First-principles data

SrCr2O4 (space group Pnma) by DFT-HSE06 -> formation energy -2.51 eV/atom
CuScS2 (01-13) surface (space group P3m1) by DFT-r2SCAN -> surface energy 0.60 J/m2